Computed values

r2SCAN+rVV10 predicts that ZnSnO (Cm) has a magnetic moment of 0.00 μB/atom.
r2SCANh predicts that NaO2 (Pnnm) has a magnetic moment of 0.00 μB/atom.
r2SCAN+rVV10 gives La₂MgPtSe₅ (Cc) a magnetic moment of 0.00 μB/atom.
r2SCAN predicts that KNb₂Fe₄P₄ (I4/mmm) has a magnetic moment of 0.00 μB/atom.